First-principles data

Hf2Ti2N (space group Cmmm)
functional: HSE06
remark: doubtful: it includes the strain energy of another functional's geometry
mixing energy relative to Ti$_4$N and Hf$_4$N in the Cmmm structure: 22.87 meV atom⁻¹

HfNTi$_3$ (space group Amm2)
functional: PBEsol
remark: doubtful: the cell and its end members may not have kept one structure
mixing energy relative to Ti$_4$N and Hf$_4$N in the Cmmm structure: 37.06 meV atom⁻¹